BiSbSe$_3$ (R3m, no. 160); PBE+D3(BJ); bulk modulus: 40 GPa